Simulation summary

According to r²SCAN, a Sc dopant on a Ca site in CaLaCuSSe2 (space group Cmcm, #63) (1 in every 6 substituted) has a substitution energy of 1.74 eV.

At the HSE level, an Al dopant on a Si site in Sc5SiS4 (space group I4/m, #87) (1 in every 4 substituted) (remark: doubtful: it includes the strain energy of another functional's geometry) shows a substitution energy of 1.72 eV.

According to r²SCAN+rVV10, a Sc dopant on an Y site in yttrium aluminum garnet (Y3Al5O12) (1 in every 12 substituted) has a substitution energy of 0.71 eV.

At the r²SCAN+D3(BJ)-ATM level, O substituting for N (site 1 of 3) in HfZrCN (space group P3m1) (1 in 9) shows a substitution energy of -1.35 eV.

At the GGA-PBEsol level, a Ca dopant on a Mg site (site 1 of 2) in MgBiO3 (space group R3, #146) (1 in every 8 substituted) shows a substitution energy of -1.11 eV.

According to PET-OMat-S (machine-learned potential), Ta substituting for Sc in ScGaAl (space group P-6m2) (1 in 12) has a substitution energy of 1.64 eV.

According to r²SCAN, a Ta dopant on a Zr site in Zr2Pd9Zn (space group P4/mmm, #123) (1 in every 4 substituted) has a substitution energy of 1.24 eV.

According to r²SCAN, a Ga dopant on a Sn site in kesterite-type MgCu2SnSe4 (1 in every 4 substituted) has a substitution energy of -0.51 eV.

At the GGA-PBEsol level, a Fe dopant on a Co site in LaCo2 (space group Fd-3m, #227) (1 in every 16 substituted) shows a substitution energy of 0.18 eV.

According to MACE-MPA-0 (machine-learned potential), a Na dopant on a Ca site in CaHfPd6 (space group P4/mmm, #123) (1 in every 4 substituted) has a substitution energy of 1.93 eV.

At the vdW-DF-C09 level, a Cd dopant on a Ga site (site 3 of 4) in ordered GaP0.125As0.875 (space group P2, #3) (1 in every 16 substituted) (remark: doubtful: it includes the strain energy of another functional's geometry) shows a substitution energy of 1.12 eV.

At the MS0 level, Sn substituting for V (site 6 of 6) in MgV2O4 (space group P3m1) (1 in 12) (remark: doubtful: the cell isn't fully relaxed) shows a substitution energy of 3.60 eV.